When MgHg₄STe₄ (100) in Imm2 (9.1 Å thin film) is calculated with optB86b-vdW, the electron affinity is 4.73 eV.

When the neutral platinum vacancy (V_Pt) (next to 4 Hf and 8 Pt) in ScHfPt₆ in P4/mmm (supercell size: 32 atoms, reference: pure elements) is calculated with DFT (r2SCAN) (remark: doubtful), the defect formation energy is 2.13 eV.